Calculated properties

Substitutional H on the O site in scheelite-type yttrium vanadate (x_H = 6.25%) was studied in GW (G0W0 from r²SCAN) (remark: doubtful), where its calculated maximum bandgap in the neighbourhood of the Fermi energy equals 2.495 eV. In experiments on undoped YVO4 (I41/amd), the optical gap is 4.0 eV (absorption edge, approximate). Within MS-PBEl, substitutional Cu on the Ni site in K2PdNiH6 (P-3m1) (site fraction 1/6) (remark: doubtful: it includes the strain energy of another functional's geometry) is found to have a substitution energy of 0.76 eV. Within LDA, a neutral Br vacancy in RbGeFBr2 (P21/m) (40-atom cell) is found to have a net spin magnetization integrated over the cell of 1 Bohr magnetons and a max. atomic spin moment m_s of 0.772 Bohr magnetons. HfRh2Ga (I4/mmm) was studied in r2SCAN, where its density of states within about 0.4 eV of the Fermi energy equals 0.272 states/eV per atom. Within r2SCAN, Cd substituting for Ga (site 2 of 3) in InGa5PAs5 (P2) (1 in 10) is found to have a substitution energy of 1.14 eV. Within PBEsol, Cl substituting for O (next to 4 Sr) in Sr2Ru2O7 (I41/amd) (1 in 28) (remark: doubtful) is found to have a density of states within about 0.4 eV of the Fermi energy of 0.585 states/eV per atom, a net spin magnetization integrated over the cell of 0.008 Bohr magnetons and a max. atomic spin moment m_s of 0.891 Bohr magnetons. A neutral H interstitial in Y3PtPd2In3 (P31m) (27-atom cell, μ_i = μ_i(pure element)) was studied in SevenNet-l3i5 (machine-learned potential), where its E_form equals -0.39 eV. Within r2SCAN, the (110) face of Pd4SiP (I41/amd) (4.0-Å-thick slab) is found to have a calculated energy band gap of 0.00 eV. Substitutional Ni on the Al site in BaLaAl2Ge2 (P-3m1) (site fraction 1/8) was studied in vdW-DF-cx, where its density of states within about 0.4 eV of the Fermi energy equals 0.479 states/eV per atom. Nb3Se12I (P4/mnc) was studied in PET-OMat-S (machine-learned potential), where its ΔH_f equals -0.57 eV per atom. A neutral Zr-on-Al antisite (site 1 of 4) in YZr3Al8 (P3m1) (36-atom cell) was studied in WC, where its density of states within about 0.4 eV of the Fermi energy equals 0.504 states/eV per atom. Substitutional Na on the Cu site in chalcopyrite CuBSe2 (I-42d) (site fraction 1/8) was studied in vdW-DF2, where its calculated maximum bandgap in the neighbourhood of the Fermi energy equals 1.626 eV and its calculated gap between the highest occupied and lowest unoccupied levels equals 1.626 eV.